Simulation summary

Task: estimate the DFT-LDA result for ordered Pb$_3$P$_{0.5}$As$_{1.5}$ in R$\bar{3}$m (remark: doubtful).
Answer: electronic density of states at the Fermi level N(E$_F$) 0.159 states/eV per atom

Task: estimate the DFT (PBE) result for Si$_4$Ge$_3$C in P$\bar{4}$3m ([111] axis strained uniaxially by -1.5%).
Answer: electronic density of states at the Fermi level N(E$_F$) 0.061 states/eV per atom, energy relative to the unstrained structure 2.444 meV per atom and uniaxial stress (+ tensile, − compressive) -2.721 GPa

Q: What does LDA (VWN) give for Mn$_2$Fe$_3$ in C2/m?
A: The electronic density of states at the Fermi level N(E$_F$) is 1.611 states/eV per atom, the spin polarization around the Fermi energy is 55.34 % and the largest atomic spin magnetic moment is 2.072 μB.

Q: What does DFT (PBEsol) give for MgNiTe$_2$ in P$\bar{4}$m2?
A: The electronic density of states at the Fermi level N(E$_F$) is 0.742 states/eV per atom and the average Fermi velocity is 4.132 10⁵ m/s.

Q: What does DFT (PBEsol) give for ScAg$_4$ in I4/m (in the ScCd$_4$ lattice)?
A: The electronic density of states at the Fermi level N(E$_F$) is 0.501 states/eV per atom.

Q: What does DFT-LDA give for TiSnSe$_4$ in P$\bar{3}$m1?
A: The electronic density of states at the Fermi level N(E$_F$) is 0.231 states/eV per atom.

Q: What does r2SCAN meta-GGA give for GeSb in Fm$\bar{3}$m (remark: doubtful)?
A: The electronic density of states at the Fermi level N(E$_F$) is 0.456 states/eV per atom.

Q: What does DFT (PBEsol) give for a nanosheet of TaS$_2$?
A: The electronic density of states at the Fermi level N(E$_F$) is 0.471 states/eV per atom and the mean in-plane stiffness (2D Young's modulus) is 101.5 N/m.

Task: estimate the DFT (PBEsol) result for MnTe in Fm$\bar{3}$m ((111)-plane biaxial strain: +0.5%) (remark: not the ground state).
Answer: electronic density of states at the Fermi level N(E$_F$) 0.746 states/eV per atom, average Fermi velocity 5.228 10⁵ m/s, spin polarization around the Fermi energy -35.23 %, largest atomic spin magnetic moment 3.902 μB, energy relative to the unstrained structure 0.323 meV per atom and average in-plane normal stress (+ tensile, − compressive) 0.431 GPa
Experimentally, unstrained MnTe (NiAs type, P63/mmc) has an ordered moment of 5 μB (for Mn).

Q: What does DFT (PBE) give for Co$_2$ZrSi$_2$ in I4/mmm?
A: The electronic density of states at the Fermi level N(E$_F$) is 0.466 states/eV per atom.

Q: What does PBEsol+D3 give for CdIn in Pm$\bar{3}$m?
A: The electronic density of states at the Fermi level N(E$_F$) is 0.469 states/eV per atom and the average Fermi velocity is 13.44 10⁵ m/s.

Q: What does DFT (PBE) give for ZnSiPAs in R3m ((0001)-plane biaxial strain: -1%)?
A: The electronic density of states at the Fermi level N(E$_F$) is 0.288 states/eV per atom, the average Fermi velocity is 4.391 10⁵ m/s, the energy relative to the unstrained structure is 1.995 meV per atom and the average in-plane normal stress (+ tensile, − compressive) is -1.437 GPa.

Task: estimate the WC result for AuMn in Pm$\bar{3}$m (remark: not the ground state).
Answer: electronic density of states at the Fermi level N(E$_F$) 0.526 states/eV per atom, average Fermi velocity 7.033 10⁵ m/s, spin polarization around the Fermi energy -44.22 %, arithmetic mean of the Voigt and Reuss shear moduli 39.58 GPa, E$_{VRH}$ 108.0 GPa and elastic stiffness constant C$_{11}$ 150.7 GPa

Task: estimate the DFT (PBE) result for Rb2CoSe2 in Ibam (remark: not the ground state).
Answer: electronic density of states at the Fermi level N(E$_F$) 1.143 states/eV per atom, spin polarization around the Fermi energy -100 % and largest atomic spin magnetic moment 2.248 μB

Task: estimate the DFT (PBEsol) result for AuAgZn$_2$ in P4/mmm.
Answer: electronic density of states at the Fermi level N(E$_F$) 0.232 states/eV per atom and average Fermi velocity 14.11 10⁵ m/s

Task: estimate the r2SCAN+rVV10 result for Ga$_2$NP in P3m1 ((0001)-plane biaxial strain: -3%).
Answer: electronic density of states at the Fermi level N(E$_F$) 0.103 states/eV per atom

Q: What does r2SCAN meta-GGA give for HfWAl in P$\bar{6}$m2 (in the TiWAl lattice)?
A: The electronic density of states at the Fermi level N(E$_F$) is 0.350 states/eV per atom and the average Fermi velocity is 7.206 10⁵ m/s.

Task: estimate the DFT (PBE) result for Al$_2$PBi in R$\bar{3}$m.
Answer: electronic density of states at the Fermi level N(E$_F$) 0.407 states/eV per atom and average Fermi velocity 9.875 10⁵ m/s

Task: estimate the LDA (VWN) result for GaSb in I4mm (at 1.5 GPa).
Answer: electronic density of states at the Fermi level N(E$_F$) 0.577 states/eV per atom and average Fermi velocity 8.016 10⁵ m/s

Q: What does DFT (PBE) give for Sr$_2$ZrRuO$_6$ in I4/m?
A: The electronic density of states at the Fermi level N(E$_F$) is 0.288 states/eV per atom, the spin polarization around the Fermi energy is -100 %, the largest atomic spin magnetic moment is 1.089 μB and the total energy with respect to the P4/mmm structure is -55.09 meV per atom.

Q: What does SCAN give for Ti4Al2CO in P-3m1?
A: The electronic density of states at the Fermi level N(E$_F$) is 0.369 states/eV per atom.

Task: estimate the PBE+D3 result for SbGaSe$_2$Te in R3m.
Answer: electronic density of states at the Fermi level N(E$_F$) 0.143 states/eV per atom

Task: estimate the WC result for Bi2SbS3 in P-3m1 (at 0.5 GPa) (remark: doubtful).
Answer: electronic density of states at the Fermi level N(E$_F$) 0.515 states/eV per atom

Q: What does DFT (PBE) give for YCd$_4$PO$_4$ in P4/mmm (remark: doubtful: the k-mesh, or the interpolation on it, may be too coarse)?
A: The electronic density of states at the Fermi level N(E$_F$) is 0.015 states/eV per atom.